1. LiCl in Immm, under +1.6% of biaxial strain in the (110) plane: PBEsol unit-cell parameter a 3.551 Å, lattice parameter b 3.636 Å, unit-cell parameter c 5.142 Å
2. PtGa$_{4}$ in Ccce: PBEsol unit-cell parameter a 5.472 Å, lattice parameter b 11.55 Å, unit-cell parameter c 5.545 Å, crystal density 8.979 g/cm^3, avg. NN distance r$_{NN}$ 2.571 Å, closest atom–atom distance 2.571 Å